Simulation summary

Q: What does GGA-PBE give for CuCo5Ru (P-6m2) ([0001]–[1-100] shear strain: +3.6%)?
A: The density of states within about 0.4 eV of the Fermi level is 1.076 states/eV per atom, the spin polarisation near the Fermi level is -37.53 %, the largest spin moment on one atom is 1.655 μB, the energy relative to the unstrained cell is 3.473 meV/atom and the shear stress is 2.623 GPa.

Q: What does GGA-PBEsol give for pyrite iridium oxide ((111)-plane biaxial strain: -1%) (remark: doubtful)?
A: The density of states within about 0.4 eV of the Fermi level is 0.601 states/eV per atom.

Q: What does SCAN give for WNbO4 (P2_1/c) (under 6 GPa pressure)?
A: The density of states within about 0.4 eV of the Fermi level is 0.876 states/eV per atom.

Q: What does PBE+D3(BJ) give for Pt4SSe4Te3 (P3m1) ((0001)-plane biaxial strain: -0.75%) (remark: doubtful: the average over energy may be far from the value at the Fermi level itself, and can even change the other way)?
A: The density of states within about 0.4 eV of the Fermi level is 0.334 states/eV per atom.

Q: What does SCAN give for Ga6N5P (P3m1)?
A: The density of states within about 0.4 eV of the Fermi level is 0.037 states/eV per atom.

Q: What does GGA-PBEsol give for Fe5Pt3Ni4 (Pm) (+2.4% biaxial strain in the (001) plane)?
A: The density of states within about 0.4 eV of the Fermi level is 0.995 states/eV per atom, the spin polarisation near the Fermi level is -42.06 %, the largest spin moment on one atom is 2.878 μB, the energy relative to the unstrained cell is 16.17 meV/atom and the mean in-plane stress, positive in tension is 8.644 GPa.

Task: estimate the GGA-PBE result for Ni6Al7In2 (R3) (-2.4% uniaxial strain along [1-100]).
Answer: density of states within about 0.4 eV of the Fermi level 0.296 states/eV per atom, energy relative to the unstrained cell 4.809 meV/atom and uniaxial stress, positive in tension -4.183 GPa

Q: What does GGA-PBE give for GeV7C7Sn (P3m1)?
A: The density of states within about 0.4 eV of the Fermi level is 0.722 states/eV per atom.

Task: estimate the r²SCAN result for NiCo3Si8 (R-3m).
Answer: density of states within about 0.4 eV of the Fermi level 0.255 states/eV per atom

Q: What does GGA-PBEsol give for ordered Nb0.75Ta0.25O2 (C222) (+2% biaxial (100) strain at constant perpendicular cell length) (remark: doubtful)?
A: The density of states within about 0.4 eV of the Fermi level is 0.236 states/eV per atom.

Task: estimate the GGA-PBE result for ordered Ta0.5Nb0.5W (P2/m).
Answer: density of states within about 0.4 eV of the Fermi level 0.729 states/eV per atom

Q: What does LDA give for VTiO4 (Pc)?
A: The density of states within about 0.4 eV of the Fermi level is 0.421 states/eV per atom, the spin polarisation near the Fermi level is 65.93 % and the largest spin moment on one atom is 0.674 μB.